PdAu3 [I4/mmm, no. 139]; DFT (PBEsol); V/N 16.3 A^3/atom
NbOs3 [Pm-3m, no. 221]; N12 (remark: without LO-TO splitting); highest Γ-point phonon frequency 182 cm⁻¹
cubic cadmium telluride; r2SCAN meta-GGA; a-axis lattice constant 6.558 Å; mass density 5.652 g/cc; average distance from each atom to its closest neighbor 2.840 Å; shortest Te–neighbor distance in the first coordination shell 2.840 Å; first-shell Te bond distance (max.) 2.840 Å [expt.: a = 6.48 Å (β, cubic), density 5.86 g/cm³ (300 K)]
Mg2LaPd2 [I4/mmm, no. 139]; HSE06 hybrid DFT; DOS within ~0.2 eV of E_F 0.413 states/eV per atom